First-principles data

threefold vacancy beside Ti and Al in HfO2 at Δμ(O) = −1.7 eV | VASP (HSE06 single points, Freysoldt) | adiabatic detrapping energy of the first captured electron 2.33 eV | U parameter of the defect centre 1.29 eV | binding energy 1.71 eV